Calculated properties

α-cristobalite SiO2(101) with 2.4 OSiMe3 and 2.4 OH per nm², surface C atom (bonded to 3 H, and to C of the adsorbate; 2.0 Å above the adsorbate-free surface's top heavy atom) beside reacted NiCp2 (turned into C11H13Ni (with CH3 from the slab, on Si)), coverage 0.61 per nm² by r2SCAN on r2SCAN+rVV10 geometries (remark: one of several forms of this termination; other products may be lower) -> Bader charge of C (ground state) -0.01 e, Bader charge of C (with the core hole, counting its charge) -1.10 e
the transition state in the aqueous cleavage of the Hf-O bond of Hf(OSiH3)2(OH)-OSiH3 (a cluster model of a silicate of Hf) by OH⁻, 3 further explicit waters, etchant at 1 mol/L, hydrolysis; at this point: Hf-O breaks by B3LYP-D4/C-PCM -> Hf-O distance (bond to the leaving group) 3.377 Å, magnitude of the imaginary frequency 40 cm-1